Relaxed structures from a DFT study of Cl on C's site next to a vacancy of C in SiC (P63mc); 4H polytype, on the C site with 4 Si at 1.89 Å and the C site with 4 Si at 1.88 to 1.90 Å

They can include metastable forms, forms that only their symmetry keeps from distorting, and reference structures, such as a clean host or a free molecule. Many lattices were held, and may come from another functional. Learned potentials proposed many of the starting structures, and made any amorphous part.

A supercell with the defect (78 C, 1 Cl and 80 Si atoms, charge +3), relaxed in r2SCAN:
159
Lattice="-6.1558 10.6622 0 7.6948 -2.6655 -10.0772 -12.3116 -5.3311 0" pbc="T T T"
Si 1.53 -2.624 -10.069
Si 4.631 -2.62 -10.076
Si -6.208 -0.047 -10.051
Si 0.031 -0.03 -10.069
Si 3.09 0.003 -10.074
Si -7.763 2.646 -10.051
Si 0.004 5.334 -10.065
Si 3.06 5.322 -10.073
Si -0.012 -5.306 -10.045
Si -3.063 -0.023 -10.045
Si -4.901 2.503 -9.914
Si -1.259 2.499 -9.944
Si -3.081 5.662 -9.943
C -6.139 -5.319 -8.22
C -3.061 -5.326 -8.222
C -7.708 -2.655 -8.224
C -4.604 -2.65 -8.223
C -1.533 -2.662 -8.197
C 1.544 -2.657 -8.181
C 4.624 -2.649 -8.182
C -9.239 -0.001 -8.188
C -6.167 -0.002 -8.177
C -3.068 0.001 -8.18
C 0.01 -0.002 -8.182
C 3.093 0.003 -8.182
C -10.774 2.65 -8.223
C -7.705 2.661 -8.176
C -1.53 2.661 -8.153
C 1.541 2.666 -8.189
C -6.152 5.34 -8.179
C 0 5.333 -8.188
C -4.627 2.663 -8.135
C -3.076 5.351 -8.15
Si -4.594 -6.233 -7.636
Si -3.076 -3.552 -7.584
Si -6.157 -3.523 -7.636
Si -7.708 -0.896 -7.554
Si -4.617 -0.887 -7.566
Si 4.647 -0.863 -7.555
Si -9.25 1.772 -7.554
Si 3.088 1.78 -7.562
Si -7.695 4.444 -7.565
Si 1.542 4.442 -7.552
Si 0.005 7.117 -7.561
Si 0 -3.54 -7.547
Si -1.528 -0.895 -7.547
Si 1.556 -0.88 -7.544
Si -6.194 1.758 -7.508
Si -3.073 1.756 -7.529
Si 0.035 1.76 -7.517
Si -4.632 4.464 -7.529
Si -1.518 4.457 -7.537
Si -3.069 7.158 -7.513
C -6.156 -3.476 -5.783
C -10.71 4.406 -5.782
C -3.081 -3.554 -5.689
C -9.227 -3.548 -5.666
C -10.775 -0.888 -5.662
C -7.698 -0.886 -5.658
C -4.609 -0.859 -5.681
C -1.531 -0.889 -5.659
C 1.567 -0.878 -5.652
C -12.308 1.782 -5.666
C -9.238 1.776 -5.658
C -3.074 1.782 -5.654
C -7.669 4.438 -5.68
C -1.537 4.448 -5.659
C -4.608 4.453 -5.653
C -6.152 7.116 -5.657
C -7.619 -6.172 -5.622
C -6.16 1.779 -5.64
C 0.006 1.776 -5.646
C -3.059 7.137 -5.637
Si -5.997 -5.236 -5.207
Si -7.688 -2.668 -5.071
Si -4.624 -2.631 -5.115
Si -10.774 2.675 -5.071
Si -9.211 5.311 -5.114
Si -9.196 -5.315 -5.039
Si -10.764 -2.662 -5.038
Si -1.544 -2.668 -5.047
Si -12.307 0.005 -5.042
Si -9.236 0 -5.044
Si -6.157 -0.001 -5.037
Si -3.071 0.002 -5.04
Si 0.013 -0.005 -5.033
Si -13.818 2.698 -5.032
Si -7.7 2.668 -5.037
Si -4.614 2.671 -5.03
Si -1.535 2.669 -5.033
Si -6.153 5.337 -5.038
Si -3.069 5.346 -5.032
Si -4.614 8.009 -5.03
C -10.771 -2.673 -3.152
C -7.671 -2.705 -3.154
C -4.682 -2.714 -3.204
C -12.319 0.002 -3.155
C -9.236 -0.002 -3.155
C -3.097 -0.028 -3.153
C 0.001 -0.013 -3.15
C -10.799 2.705 -3.156
C -1.545 2.658 -3.153
C -9.313 5.3 -3.204
C -6.192 5.327 -3.151
C -3.087 5.341 -3.151
Si -11.073 6.049 -3.238
C -7.723 7.981 -3.15
C -9.208 -5.344 -3.142
C -6.161 -0.006 -3.149
C -13.849 2.697 -3.138
C -7.706 2.664 -3.148
C -4.621 2.666 -3.149
C -4.629 7.995 -3.148
Si -10.779 -4.444 -2.52
Si -12.316 -1.783 -2.528
Si -9.242 -1.787 -2.522
Si -6.159 -1.779 -2.54
Si -3.116 -1.821 -2.544
Si -13.854 0.885 -2.519
Si -10.786 0.883 -2.524
Si -7.697 0.886 -2.527
Si -4.62 0.886 -2.524
Si -1.546 0.875 -2.53
Si -15.41 3.544 -2.509
Si -9.24 3.552 -2.54
Si -6.162 3.551 -2.522
Si -3.081 3.554 -2.524
Si -7.754 6.209 -2.544
Si -4.639 6.219 -2.527
Si -6.173 8.872 -2.523
Si -7.739 -4.443 -2.436
Si -12.335 3.515 -2.434
C -10.786 -4.445 -0.633
C -12.304 -1.773 -0.641
C -9.224 -1.779 -0.635
C -6.168 -1.761 -0.626
C -13.855 0.879 -0.633
C -10.768 0.897 -0.636
C -7.698 0.885 -0.631
C -4.617 0.892 -0.625
C -1.535 0.893 -0.64
C -15.402 3.548 -0.616
C -12.328 3.522 -0.571
C -9.227 3.535 -0.626
C -6.151 3.55 -0.623
C -3.077 3.554 -0.636
C -13.887 6.222 -0.572
Cl -10.785 6.214 -0.647
C -7.689 6.216 -0.631
C -4.619 6.223 -0.638
C -9.231 8.896 -0.629
C -6.169 8.873 -0.634
Si -10.772 -2.662 -0.018
Si -12.306 0 -0.019
Si -9.234 0 -0.004
Si -0.012 -0.013 -0.019
Si -1.534 2.674 -0.023
Si -6.118 5.321 0.001
Si -3.089 5.325 -0.02
